DFT results

| Compound | System | Functional | Remark | Result |
|---|---|---|---|---|
| bare monoclinic HfO2(-111) | C atom (bonded to 3 H and C; one of 2 alike) of intact adsorbed acetylacetone (enol), coverage 0.76 per nm² | r2SCAN ΔSCF on r2SCAN+rVV10 geometries | not checked against measurements; at best metastable, as a reacted form is lower | C 1s core-level shift relative to C bonded to 3 H and C in gas-phase Hacac, averaged over 2 such atoms -1.05 eV; initial-state part of the C 1s shift (relative to C bonded to 3 H and C in gaseous Hacac, a mean over 2 such atoms) 0.24 eV; final-state (screening) part of the C 1s shift (relative to C bonded to 3 H and C in gaseous Hacac, a mean over 2 such atoms) -1.29 eV |
| α-quartz SiO2(0001) with 9.7 geminal silanols per nm² | band of the umbrella of CH3 bonded to Si (3 modes per cell) at the reacting site after the step O-H* + SiMe3(NMe2) → O-SiMe3* + HNMe2, 1.4 nm² cell | rev-vdW-DF2 | such values missed their lab check in r2SCAN+rVV10; the product may have lower forms | harmonic freq. (intensity-weighted avg.) 1239 cm-1 |